Calculations on N diffusion away from the bulk at the Sc-terminated ScSi(010) surface (lattice axes ordered c < a < b, 1.7 N/nm², outward from the preferred site in the top 2.15 Å to the preferred surface site) with BEEF-vdW on rescaled rev-vdW-DF2 geometries (remark: not checked against measurements) yield an overall energy barrier without zero-point correction of 1.24 eV.
Calculations on a freestanding [100]-oriented nanowire, 1.48 nm in diameter, of HfSi2 (space group Cmcm) (modeled as a periodic Hf13Si26 cell of 39 atoms) with r²SCAN (remark: partly reconstructed from the ideal cut) yield a density of states at the Fermi level of 0.356 states/(eV atom).